First-principles data

compound	symmetry	theory	shear modulus [GPa]	Young's modulus [GPa]
aluminum bismuth arsenide Al8BiAs7	F-43m	r²SCAN	42	105
zirconium aluminum carbide ZrAl4C4	P-3m1	GGA-PBEsol	120	296
rhodium zirconium oxide RhZr7O16	P1	r²SCAN	81	204
indium gallium tungsten oxide In11GaW12O48	Cmmm	r2SCAN+U	93	245
tantalum niobium carbide Ta2NbC2	R-3m	r²SCAN	173	430
U2C2Se	P-3m1	r2SCAN+rVV10	73	184
Hf2Sb3Te	Pnnm	r2SCAN+rVV10	45	116
Mg2RhAg	P4/mmm	r2SCAN+rVV10	45	116
BiSbS3	Pnma	r2SCAN+D4	18	46
In4GeS4	Pa-3	r²SCAN	19	49
sodium calcium aluminum antimonide Na3Ca3AlSb4	P63mc	r2SCAN+rVV10	18	46
thallium tantalum selenide TlTaSe3	Pnma	r2SCAN+rVV10	17	44
Sr2CuGeSi2	Fmmm	GGA-PBEsol	49	118
PtN2	Pa-3	r2SCAN+rVV10	208	516
magnesium hafnium nitride MgHf3N4	Pm-3m	r2SCAN+rVV10	195	469
rhombohedral perovskite BiAlO3	-	r2SCAN+rVV10	79	200